First-principles data

trigonal Ti2HfCN2 (P-3m1, No. 164), point defect v_{Hf}^0, 24-atom cell, from the pure elements by PET-OMat-S (machine-learned potential) -> defect formation energy 3.5 eV
trigonal NbMoCN (P3m1, No. 156), point defect Mo_{Nb}^0, 36-atom cell, from the pure elements by PBE -> defect formation energy 1.0 eV
tetragonal HfZr2TiO8 (I-4, No. 82), point defect v_{O}^0 (4-fold site), 24-atom cell, from the pure elements by TPSS (remark: doubtful: it includes the strain energy of another functional's geometry) -> defect formation energy 5.4 eV
hexagonal ordered W0.5Mo0.5Se2 (P-6m2, No. 187), point defect Cu_{i}^0, 24-atom cell, from the pure elements by PBE+D3(BJ) -> defect formation energy 1.9 eV
monoclinic HfZr2TiSi4 (Pm, No. 6), point defect Ti_{Zr}^0 (site 2 of 2), 32-atom cell, from the pure elements by PBEsol -> defect formation energy 0.4 eV
tetragonal Hf2SnSiO8 (I-4m2, No. 119), point defect v_{Si}^0, 48-atom cell, from the pure elements by r2SCAN (remark: doubtful: it includes the strain energy of another functional's geometry) -> defect formation energy 13.9 eV
wurtzite AlAs (P63mc), neutral As vacancy, 36-atom cell, As-rich by PET-OMat-S (machine-learned potential) -> defect formation energy 3.7 eV
monoclinic Ni2Al5 (C2/m, No. 12), point defect Al_{Ni}^0, 28-atom cell, Ni-rich by PBEsol -> defect formation energy 2.1 eV
monoclinic ordered ZnS0.6Se0.4 (Cm, No. 8), point defect S_{Se}^0 (site 2 of 2), 30-atom cell, from the pure elements by PBE -> defect formation energy -0.2 eV
monoclinic ordered GeS0.5Te0.5 (Cm, No. 8), point defect v_{Ge}^0 (site 2 of 2), under -2% of biaxial strain in the (100) plane ({0001} on the underlying hexagonal axes), 36-atom cell, from the pure elements by MACE-MPA-0 (machine-learned potential) (remark: doubtful: it relaxed to a cell whose proportions differ from the given one's by over 8%) -> defect formation energy 0.0 eV
delta-MoN (P63mc), neutral Mo vacancy (site 1 of 2), 32-atom cell, N-rich by PBEsol -> defect formation energy 0.2 eV
KFeSe2 (C2), neutral Se vacancy, 32-atom cell, from the pure elements by SevenNet-l3i5 (machine-learned potential) -> defect formation energy 1.7 eV